Q: What does HSE06 give for the (001) orthorhombic ScIrAl₂ surface (space group Cmcm) (7.0 Å slab)?
A: The electronic density of states near the Fermi level (within about 0.2 eV) is 0.340 states/eV per atom.

Q: What does HSE06 give for the (101) MoSi2-type Au₂Al surface (space group I4/mmm) (12.4 Å slab)?
A: The electronic density of states near the Fermi level (within about 0.2 eV) is 0.197 states/eV per atom.